{"compound": "alpha-Ga2O3", "system": "Re substituting for Ga (Re_Ga), 1-in-16 replacement", "method": "LDA", "remark": "doubtful: differences from other cells or methods may come from unequal k-meshes, smearings or other settings", "maximum site-projected spin moment [μB]": 1.714}
{"compound": "hexagonal CuF3", "space_group": "P6_322, #182", "system": "neutral O interstitial defect (O_i), 24-atom supercell", "method": "LDA", "maximum site-projected spin moment [μB]": 0.001}
{"compound": "monoclinic ordered In0.2Ga0.8As0.2Sb0.8", "space_group": "Cm, #8", "system": "neutral Ga vacancy (V_Ga) (site 2 of 4), 30-atom supercell", "method": "PBEsol0", "maximum site-projected spin moment [μB]": 0.155}
{"compound": "MnVP2O8F2", "space_group": "P-1", "method": "N12", "maximum site-projected spin moment [μB]": 3.496}
{"compound": "trigonal NaTl2CrCl6", "space_group": "P-3m1, #164", "method": "r2SCAN", "maximum site-projected spin moment [μB]": 2.818}
{"compound": "SrRuFeO6", "space_group": "P312", "system": "(11-20) surface, 7.6 Å film", "method": "r2SCAN+rVV10", "maximum site-projected spin moment [μB]": 2.883}
{"compound": "orthorhombic EuHgGeSe4", "space_group": "Ama2, #40", "method": "PBEsol", "remark": "doubtful", "maximum site-projected spin moment [μB]": 6.783}
{"compound": "tetragonal VNbO4 (001)", "space_group": "I4_1/a, #88", "system": "5.1-Å-thick slab", "method": "r2SCAN+D3(BJ)-ATM", "maximum site-projected spin moment [μB]": 1.512}
{"compound": "hexagonal CmCl3 (0001)", "space_group": "P6_3/m, #176", "system": "10.3-Å-thick slab", "method": "HISS", "maximum site-projected spin moment [μB]": 6.830}
{"compound": "LiFeSi2O6", "space_group": "C2/c", "system": "(110) surface, 12.6 Å film", "method": "PBEsol", "remark": "not the ground state", "maximum site-projected spin moment [μB]": 3.822}
{"compound": "c-BN", "system": "Mn substituting for B (Mn_B), 1-in-27 replacement", "method": "mBEEF", "remark": "doubtful: differences from other cells or methods may come from unequal k-meshes, smearings or other settings", "maximum site-projected spin moment [μB]": 3.509}
{"compound": "TiIrCoSi", "space_group": "F-43m", "method": "vdW-DF-C09", "remark": "not the ground state", "maximum site-projected spin moment [μB]": 1.420}